amorphous InGaZnO4 quenched at 3 K/ps, O atom (bonded to 1 In, 1 Ga and 2 Zn; 3.03 Å from the defect) at an O vacancy with one H 2.2 Å away (charge -1; as H on metal; the missing O was bonded to 2 Ga and 1 Zn; the metals nearest to the vacant site are Ga at 1.6 Å, Ga at 1.6 Å, Zn at 2.1 Å, Ga at 3.2 Å and Zn at 3.4 Å); LAK on r2SCAN geometries (remark: such values missed their lab check; a learned potential made the glass; metals trap two of the electrons, and in HSE06 such forms are almost never as stable as charge +1); ¹⁷O quadrupolar coupling constant C_Q: 2.24 MHz
gas-phase proton-transfer reaction MoO2(CH3O)Cl + CH3OH → MoO2(CH3O)2 + HCl; ωB97X-D3(BJ); ΔS of reaction at 1 bar and 298 K: -21.7 J/(mol K); ZPE correction to ΔH_rxn: -10.6 kJ/mol
W(CO)6 on the α-cristobalite SiO2(101) facet with 4.9 F atoms per nm², undissociated, 0.61 molecules/nm²; r2SCAN+rVV10; smallest interatomic distance between non-bonded adsorbate O and surface Si atoms: 3.38 Å
wurtzite AlN (space group P63mc), Mn on Al's site, net spin 2 μB at charge +2 and 3 μB at charge +1; r²SCAN (remark: such energies were too low in their lab check); vertical photoluminescence energy for electron capture at charge +2: 3.50 eV; vertical excitation energy from the VBM to the defect level, initial charge state +2: 1.41 eV
the reaction Rh(C2H4)2(Cp)* → Rh(cyclo[CCHCHCHCH])(C2H4)2* + H* on Rh(211) precovered with 7.3 CO per nm², 1.78 nm² cell; harmonic transition-state theory on RPBE//rev-vdW-DF2 (remark: may be too fast, as any rise to the separated fragments isn't counted); log10 of the reactive sticking coefficient at 300 °C, neglecting site blocking by the layer: -33.6
bare rutile SnO2(110), band of the antisymmetric Sn-O stretch of O bonded to Mo and three Sn (mixed with the Sn-O stretch of O bonded to Mo and Sn; the lower in wavenumber of 2 such; one mode per cell) at the reacting site after the step MoO2Cl2 → MoO2Cl* + Cl*, cell covering 1.3 square nanometres; r2SCAN+rVV10 (remark: not checked against measurements; the product may have lower forms); IR band intensity per simulation cell (electric field along the surface normal): 0.8 km/mol
(111) facet of CdF2, reaction Cd(acac)2* → Cd vacancy + Cd(acac)2(g) at a top Cd atom (originally bonded to 7 F), simulation cell with a 1.50 nm² cross-section parallel to the surface; RPBE//r2SCAN+rVV10 (remark: not checked against measurements); etch product desorption energy: -0.12 eV
bare GaP(110), etch step *PH2 + *PH → *P + PH3(g) (PH3 forming from PH2 and a neighbouring PH; once the site has reacted with 3 HCl), 1.25 nm² cell; r2SCAN+rVV10 (remark: not checked against measurements; other bonds change too; the initial surface may have a lower form); reaction energy (to the separated products, at the best site found): 0.93 eV
rhombohedral BaTiO3 (space group R3m), Fe substitutional on Ti, at the chemical-potential limit giving the lowest formation energy, Δμ(Fe) = -3.17 eV, Δμ(Ti) = -8.9 eV (elemental references); r2SCAN with HSE06 band edges (remark: not converged with the cell's size; not checked against measurements); defect formation energy of the +3 charge state for EF at the valence band edge: -1.96 eV
reaction Ru(CH2CHCHCH2)(PhEt)* → Ru(PhEt)* + CH2CHCHCH2* on Ru(10-11), PhEt: ethylbenzene; harmonic transition-state theory on optB88-vdW//rev-vdW-DF2 (remark: the same calculation in rev-vdW-DF2 missed its lab check on barriers; an adsorbate's ring lies on the surface, and has nearly left its metal); log₁₀ of the forward rate constant kf (s⁻¹) at 200 °C: 11.5; log₁₀ of the forward rate constant kf (s⁻¹) at 300 °C: 11.7; log₁₀ of the forward rate constant kf (s⁻¹) at 400 °C: 11.9
W2C (space group P-31m), Nb migration by the vacancy mechanism, on W's site, paired with a vacancy of W; PBEsol on r2SCAN geometries (remark: not checked against measurements; activation energies built on it missed their lab check); migration barrier in all three dimensions: 3.14 eV; highest saddle-point energy for solute jumps, relative to the most stable solute–vacancy pair: 3.09 eV
4H-SiC (space group P63mc), Mg on Si's site next to interstitial F, 4H polytype, charge +1, spin 1, on the quasi-cubic site of Si, about Cs symmetry, nucleus: Si with 4 C at 1.85 to 1.95 Å and 1 Mg at 2.58 Å, 1.87 Å from the atom with the most spin, mean of 2 alike; HSE06; net spin within the atom's Voronoi cell: 0.009 electrons; net s-electron spin within the atom's projector augmented-wave sphere: -0.003 electrons; p contribution to the site's PAW-sphere spin magnetisation: -0.006 electrons; d-orbital spin population in the atom's PAW sphere: 0.013 electrons
a-Ga2O3, O atom (neighbours Ga at 1.82 Å (which has 5 O), Ga at 1.92 Å (5 O), Ga at 1.98 Å (5 O); 2.2 Å from the defect) at an O vacancy (charge 0; the missing O was bonded to 3 Ga; nearest metals Ga at 1.4 Å, Ga at 1.5 Å, Ga at 2.8 Å, Ga at 3.2 Å and Ga at 3.3 Å); LAK with a full core hole on r2SCAN geometries (remark: such values missed their lab check; a learned potential made the glass); shift in the O K-edge absorption threshold with respect to the same atom without the defect: -0.01 eV; O K-edge XAS spectral centroid relative to that of the same atom in the absence of the defect: -0.59 eV
intermediate in the aqueous cleavage of the Si-Si bond of Si(OH)3-SiH2F (a cluster model of silicon) by F⁻, 3 further explicit waters, etchant at 1 mol/L, associative path; at this point: adduct; B3LYP-D4/C-PCM; Si-Si bond distance (bond to the leaving group): 2.341 Å; new Si–F bond length: 1.812 Å; bond angle between the newly attached and departing groups: 80 °
bixbyite In2O3, N–Zn complex (N_O–Zn_In), charge +1, spin 1/2, on the In site with 6 O at a mean 2.19 Å, about C1 symmetry, nucleus: In with 5 O at 2.16 to 2.20 Å and 1 N at 2.27 Å, 2.27 Å from the atom with the most spin; PBEsol on HSE06 geometries; quadrupolar coupling constant CQ of ¹¹⁵In: 123 MHz; net spin within the atom's Voronoi cell: 0.000 electrons
reaction Mo(N(CH3)2)4* → Mo(CH3NCH2)(N(CH3)2)3* + H* on Si-terminated tetragonal MoSi2(112) precovered with 4.8 I per nm², 1.65 nm² of surface per periodic cell; optB88-vdW//rev-vdW-DF2 (remark: the same calculation in rev-vdW-DF2 missed its lab check on clean surfaces' barriers; includes a transfer of charge that depends on the cell, and is probably overstated; the layer rearranges into a higher form than its reference, and a lower one may exist); activation energy (Ea) relative to the adsorbed reactant state: 1.28 eV
HF2⁻ attack on a Sn(OH)2F-OSn(OH)3 cluster representing SnO2 with Sn–O bond rupture in aqueous medium, 1 M etchant, 3 more waters treated explicitly, bond from the metal to the incoming group forms first; LC-ωPBE-D3(BJ)/SMD//B3LYP-D4 (remark: this method missed its lab check; includes the metal's uptake of water; the metal may hold too few waters; forms with a further bridge, which can be much lower, were left out); Gibbs free energy of the product complex relative to the separated reactants at 25 °C: -149.8 kJ/mol
alpha-Al2O3 (space group R-3c), Ga–H complex (Ga_Al–H_i), N↑ − N↓ equivalent to 0 μB at q = -1 and 1 μB at q = -2; r²SCAN (remark: such values missed their lab check); energy released on relaxing charge state -1 from the equilibrium geometry of charge state -2 to its own: 1.67 eV; Huang–Rhys factor S for relaxation in charge state -1 from the geometry of charge state -2: 29; effective mode energy in charge state -1, one-dimensional -1/-2 configuration coordinate: 49 meV; effective mode energy in charge state -2, one-dimensional -1/-2 configuration coordinate: 46 meV; emission linewidth at 0 K for hole capture by the -2 charge state: 0.72 eV
monoclinic (P21/c) HfO2 with Gd on 12.5% of the cation sites and compensating vacancies on 3.12% of the O sites, clamped to the polar phase's (111) plane at +2% biaxial strain, in its own lowest orientation, one quasi-random Hf28Gd4O62 cell; PBEsol (remark: not checked against measurements); energy above the polar Pca2_1 film: 4.5 meV per formula unit
gas-phase proton-transfer reaction SiCl(CH3)(OCH3)2 + CH3OH → SiCl(OCH3)3 + CH4; PW6B95-D3(BJ)//ωB97X-D3(BJ) (remark: the same calculation in ωB97M-V missed its lab check on activation energies); 298 K activation enthalpy for the singlet channel measured from the separated-reactant asymptote: 152.2 kJ/mol
non-crystalline In-Zn oxide of metal composition In:Zn = 5:1, O atom (bonded to 4 In at 2.12 to 2.54 Å), defect-free quenched configuration #5; HSE06 on r2SCAN geometries (remark: such values missed their lab check; a learned potential made the glass); ¹⁷O quadrupolar coupling constant C_Q: 3.16 MHz
GeS2 (amorphous), reaction S-S + H2O → S-OH + H-S of one molecule with one S-S bond, at one 2.05 Å bond picked for a low product, with the attacked S bonded to 2 S, and the leaving S to 1 S and 1 Ge at an angle of 98° to the bond; PBE0-D3(BJ) on r2SCAN+rVV10 geometries (remark: a learned potential made the glass); calculated HOMO–LUMO gap at Γ of the initial molecule-free cell: 3.29 eV; calculated Γ-point band gap of the supercell in the pre-reaction complex: 3.19 eV; calculated Γ-point band gap of the cell at the transition state: 2.72 eV; calculated zone-center band gap of the reacted supercell: 3.28 eV
reaction Co(acac)3* → Co(CH3C(O)CHC(CH2)O)(acac)2* + H* on Si-terminated CoSi2(111) precovered with 16.1 Si per nm², 1.49 nm² cell, acac: acetylacetonate; harmonic transition-state theory on optB88-vdW//rev-vdW-DF2 (remark: the same calculation in rev-vdW-DF2 missed its lab check on clean surfaces' barriers; may be too fast, as any rise to the separated fragments isn't counted); log₁₀ of the forward rate constant kf (s⁻¹) at 200 °C: -7.2; log₁₀ of the forward rate constant kf (s⁻¹) at 300 °C: -3.6; log₁₀ of the forward rate constant kf (s⁻¹) at 400 °C: -1.1; log10 γ at 300 °C, γ = reaction probability per gas-surface collision: -8.8
MgCl2(s) (space group R-3m), etch reaction MgCl2(s) + Hdmae(g) → MgCl(dmae)(g) + HCl(g) (dmae = 2-dimethylaminoethoxide); RPBE//r2SCAN+rVV10 (remark: only r2SCAN+rVV10 has a lab check's verdict); overall reaction energy, normalised to the number of atoms removed: 1.70 eV